First-principles data

V3W in R-3m, (40-41) surface by DFT-PBEsol -> E_surf 3.25 J/m²
AuSiAs in R3m, no. 160, (11-20)-oriented surface by DFT-r2SCAN -> E_surf 0.71 J/m²
AgInSnSe4 in I-4, no. 82, (105)-oriented surface by r2SCAN+rVV10 -> E_surf 0.48 J/m²
AlSbO4 in I41md, no. 109, (110)-oriented surface by DFT-r2SCAN -> E_surf 1.49 J/m²
Ge4SiTe5 in R3m, no. 160, (0001)-oriented surface by r2SCAN+rVV10 (remark: may be polar) -> E_surf 0.39 J/m²
Be5CO5 in Pmn21, no. 31, (100)-oriented surface by DFT-r2SCAN -> E_surf 2.12 J/m²
Cs2InAsTe in Ima2, no. 46, (010)-oriented surface by r2SCAN+rVV10 -> E_surf 0.19 J/m²
CsTlZrTe2Se in P21/c, no. 14, (100)-oriented surface by DFT-r2SCAN -> E_surf 0.07 J/m²